transition-state theory on rev-vdW-DF2//r²SCAN+rVV10 run on a-SiO₂ with a surface OH coverage of 4.1 per nm², reaction O-H* + Mo(NtBu)2(NMe2)2 → O-Mo(NtBu)2(NMe2)* + HNMe2 (Mo(NtBu)2(NMe2)2 = bis(tert-butylimido)bis(dimethylamido)molybdenum) at a full inhibitor layer of trimethoxy(propyl)silane (bound by Si(nPr)(OMe)3 + H* → SiC5H13O2* + CH4O; 2.8 per nm²), less one molecule per cell,, 1.45 nm² surface unit cell, gas-phase pressure of 10 Pa (remark: not checked against measurements; one patch of a glass that a learned potential made; the slab has a lower form; with estimated vibrations) finished: log₁₀ of the net reaction rate per surface site (s⁻¹) at 150 °C, side reactions ignored = -7.5, log₁₀ of the net reaction rate per surface site (s⁻¹) at 250 °C, side reactions ignored = -7.2, log₁₀ of the net reaction rate per surface site (s⁻¹) at 350 °C, side reactions ignored = -6.9
transition-state theory on optB88-vdW//r²SCAN+rVV10 run on clean (111) surface of copper, reaction Hf(OtBu)4 → Hf(OtBu)3* + OtBu* (Hf(OtBu)4 = tetrakis(tert-butoxo)hafnium) at a full inhibitor layer of butanethiol (bound by BuSH → C4H9S* + ½ H2; 6.1 per nm²), less one molecule per cell,, 1.48 nm² surface unit cell, gas-phase pressure of 10 Pa (remark: not checked against measurements; a surface atom is drawn up, over an unknown barrier; from a constrained structure, not a true saddle; the final products' energy is unknown; with estimated vibrations) finished: log₁₀ of the net reaction rate per surface site (s⁻¹) at 150 °C, side reactions ignored = -41.5, log₁₀ of the net reaction rate per surface site (s⁻¹) at 250 °C, side reactions ignored = -34.4, log₁₀ of the net reaction rate per surface site (s⁻¹) at 350 °C, side reactions ignored = -29.6
transition-state theory on r²SCAN+rVV10 run on amorphous Si3N4 with 4.3 NH2 and 4.3 NH per nm², reaction [C5H7O2]* + Mo(NtBu)2(NMe2)2 → NMe2* + [C5H7O2]Mo(NtBu)2(NMe2) (Mo(NtBu)2(NMe2)2 = bis(tert-butylimido)bis(dimethylamido)molybdenum) at a full inhibitor layer of acetylacetone (enol) (bound by Hacac + NH2* → C5H7O2* + NH3; 3.4 per nm²), less one molecule per cell,, 1.16 nm² cell, gas at 10 Pa (remark: not checked against measurements; crowded by its periodic images; from a constrained structure, not a true saddle; its edge-sharing tetrahedra may be unusually reactive; one patch of a glass that a learned potential made; the final products' energy is unknown; the slab has a lower form; with estimated vibrations) finished: log₁₀ of the net reaction rate per surface site (s⁻¹) at 150 °C, side reactions ignored = -48.5, log₁₀ of the net reaction rate per surface site (s⁻¹) at 250 °C, side reactions ignored = -40.3, log₁₀ of the net reaction rate per surface site (s⁻¹) at 350 °C, side reactions ignored = -34.6
transition-state theory on rev-vdW-DF2//r²SCAN+rVV10 run on bare C54-TiSi2(001), reaction BuPO3H2 → O2P(OH)Bu* + H* (by O-H scission; BuPO3H2 = butylphosphonic acid), 1.57 nm² cell, gas at 10 Pa (remark: this method missed its lab check on sticking probabilities; assumes that the H is carried off; other bonds change too; the slab has a lower form) finished: log₁₀ of the net reaction rate per surface site (s⁻¹) at 150 °C, side reactions ignored = 4.3, log₁₀ of the net reaction rate per surface site (s⁻¹) at 250 °C, side reactions ignored = 4.3, log₁₀ of the net reaction rate per surface site (s⁻¹) at 350 °C, side reactions ignored = 4.3, log₁₀ of the net reaction rate per surface site (s⁻¹) at 450 °C, side reactions ignored = 4.2
transition-state theory on rev-vdW-DF2//r²SCAN+rVV10 run on amorphous HfO2 with 6.7 OH per nm², reaction HfCl4 → HfCl3* + Cl* at a full inhibitor layer of benzenethiol (bound by PhSH + OH* → C6H5S* + H2O; 4.2 per nm²), 1.19 nm² cell, gas at 10 Pa (remark: not checked against measurements; one patch of a glass that a learned potential made; the product can fall back, so it assumes a further step that takes 1 s; with estimated vibrations) finished: log₁₀ of the net reaction rate per surface site (s⁻¹) at 150 °C, side reactions ignored = -18.5, log₁₀ of the net reaction rate per surface site (s⁻¹) at 250 °C, side reactions ignored = -17.6, log₁₀ of the net reaction rate per surface site (s⁻¹) at 350 °C, side reactions ignored = -16.9
transition-state theory on r²SCAN+rVV10 run on clean (0001) surface of ruthenium, reaction SiMe3Cl → SiMe3* + Cl* (SiMe3Cl = chlorotrimethylsilane), 1.01 nm² surface unit cell, gas-phase pressure of 10 Pa (remark: this method missed its lab check on sticking probabilities; with estimated vibrations) finished: log₁₀ of the net reaction rate per surface site (s⁻¹) at 150 °C, side reactions ignored = 3.1, log₁₀ of the net reaction rate per surface site (s⁻¹) at 250 °C, side reactions ignored = 2.6, log₁₀ of the net reaction rate per surface site (s⁻¹) at 350 °C, side reactions ignored = 2.2, log₁₀ of the net reaction rate per surface site (s⁻¹) at 450 °C, side reactions ignored = 1.9
transition-state theory on optB88-vdW//r²SCAN+rVV10 run on a-TiO₂ with a surface OH coverage of 4.1 per nm², reaction [C5H5N]H* + Hf(NMe2)4 → [C5H5N]Hf(NMe2)3* + HNMe2 (Hf(NMe2)4 = tetrakis(dimethylamido)hafnium) at a full inhibitor layer of pyridine (bound by pyridine + H* → C5H6N*; 1.4 per nm²), 1.46 nm² surface unit cell, gas-phase pressure of 10 Pa (remark: not checked against measurements; a lower path may exist; from a constrained structure, not a true saddle; one patch of a glass that a learned potential made; the reference layer relaxed to a lower form; the top may be a constrained point on the way into the layer; with estimated vibrations) finished: log₁₀ of the net reaction rate per surface site (s⁻¹) at 150 °C, side reactions ignored = 2.4, log₁₀ of the net reaction rate per surface site (s⁻¹) at 250 °C, side reactions ignored = 3.5, log₁₀ of the net reaction rate per surface site (s⁻¹) at 350 °C, side reactions ignored = 2.6
transition-state theory on r²SCAN+rVV10 run on clean (110) surface of tungsten, reaction HfCl4 → HfCl3* + Cl* at a full inhibitor layer of butanethiol (bound by BuSH → C4H9* + S* + ½ H2; 2.7 per nm²), less one molecule per cell,, 1.48 nm² surface unit cell, gas-phase pressure of 10 Pa (remark: not checked against measurements; an unconfirmed saddle; with estimated vibrations) finished: log₁₀ of the net reaction rate per surface site (s⁻¹) at 150 °C, side reactions ignored = 4.1, log₁₀ of the net reaction rate per surface site (s⁻¹) at 250 °C, side reactions ignored = 4.0, log₁₀ of the net reaction rate per surface site (s⁻¹) at 350 °C, side reactions ignored = 3.8